1. AgIn2 (No. 123): PBEsol resistivity from phonons at 300 K (in the basal plane) 9.726 μΩ cm, resistivity from phonons at 300 K (along c) 10.65 μΩ cm, electron-phonon coupling constant λ 0.452, electrons' mean free path at 300 K 11.73 nm
2. RbNaLi2S2 (No. 99): PBEsol (remark: without LO-TO splitting) highest zone-center phonon 433 cm-1
3. Rb2AcYTe2S2 (P2/m): PET-MAD-S 1.6 (machine-learned potential) transverse speed of sound in a polycrystal 2.093 km/s, elastic Debye temperature 209.8 K
4. SrSiSn3 (Fmm2): HSE06 (remark: doubtful: it includes the strain energy of another functional's geometry) formation energy -0.11 eV/atom
5. La2AuCu (No. 123): HSE06 (remark: without LO-TO splitting) highest zone-center phonon 113 cm-1
6. Cs2KRbAu4Se4 (Imm2), +1% uniaxial strain along [100]: optB86b-vdW computed band gap 1.66 eV
7. Mg4NiTl (I422): HSE06 volume 20.3 Å³/atom
8. LaSr2Ca3 (No. 123): PBEsol (remark: doubtful) resistivity at 300 K 158.0 μΩ cm
9. SrZnInSi2 (No. 44): PBEsol volume 21.0 Å³/atom
10. LiIrS2 (No. 164): HSE06 computed band gap 2.19 eV
11. TiSiO4 (No. 216): PBEsol lowest optical phonon at the zone centre (negative if imaginary) 18.80 cm⁻¹, mean electronic relative permittivity 2.597, long-wavelength refractive index (mean over directions) 1.612, birefringence (extraordinary less ordinary index) 0.000
12. LaBi2O4Br (No. 123), -0.8% strain applied along the [100] axis: r2SCAN volume 18.5 Å³/atom
13. TiCuB (No. 63), -1.5% (001) biaxial strain: PBEsol volume 10.4 Å³/atom
14. Ag4SrSb2 (No. 166), fixed Ag4SrAs2 cell: r2SCAN mean distance to the nearest neighbour 2.814 Å, mean distance from the Sb site to its 4 nearest neighbours 2.741 Å
15. Ta2InC (No. 160): HSE06 lowest optical phonon at the zone centre (negative if imaginary) 81.57 cm⁻¹
16. Ta2SnVS8 (No. 25): r2SCAN+rVV10 computed band gap 0.00 eV